Task: estimate the r2SCAN result for Mo3Co2NiSi3 (P3m1) (under uniaxial strain of -2% in the [1-100] direction).
Answer: unit-cell parameter a 3.751 Å, unit-cell parameter c 10.23 Å, mass per unit volume 7.193 g/cm3, average nearest-neighbor distance 2.326 Å, minimum distance from Si to its nearest neighbors 2.255 Å and maximum first-shell bond length around silicon 2.841 Å

Task: estimate the PBEsol result for CrCo3 (Pm-3m).
Answer: E_form 0.0 eV per atom